the (100) FeHgO surface [C2/m] (thickness t = 4.3 Å) was studied in MGGAC (remark: doubtful), where its electron affinity equals 4.6 eV.

Within HSE06, the (11-20) surface of Hg2ZnTe3 [P3m1] (9.0 Å film) is found to have a calculated band gap of 1.6 eV.

the (11-20) ordered Cd0.5Hg0.5Se0.5Te0.5 surface [R3m] (thickness t = 8.9 Å) was studied in HSEsol, where its ionization energy equals 5.8 eV.

A magnesium-on-indium substitution (Mg(In)) (4-fold site) in Ni3In7 [Im-3m] (1 out of 28) was studied in PBEsol, where its substitution energy equals 0.0 eV.

Mn2VCo6Ge3 [Immm] was studied in r2SCAN, where its magnetic moment equals 1.1 μB per atom.

Mo3ReS4Se4 [P3m1] was studied in r2SCAN+D3(BJ), where its density of states within about 0.4 eV of the Fermi level equals 0.332 states/eV per atom.

Within PBEsol, the (010) Sc4NS surface [C2/m] (thickness t = 6.7 Å) is found to have a work function of 3.1 eV.

the (100) Cs2TlVSe4 surface [I-42m] (thickness t = 4.2 Å) was studied in HSE06, where its surface energy equals 0.2 J/m².